Computed values

Y3Pd7As4 [C2/m]
functional: r2SCAN
electrons per atom (filled shells, As 4p): 3.7
band centre from the Fermi level (filled shells, As 4p): -3.94 eV

cubic UNi2Sn
functional: r2SCAN
nearest neighbours (Ni–Sn): 2.81 Å
nearest neighbours (U–Ni): 2.81 Å

BaRh2Bi2 [I4/mmm]
functional: r2SCAN+rVV10
volume: 26.1 Å³ per atom

Y4Ir2Zn [R-3m], Ir-193 Mossbauer data
functional: r2SCAN
isomer shift against Ir metal (Ir): 2.20 mm/s